compound	symmetry	method	shear modulus μ [GPa]	E [GPa]
PtTi2O6	P42/mnm	r2SCAN+U	99	262
ordered K1.5Na0.5SeO4	C2/c	DFT-r2SCAN	21	52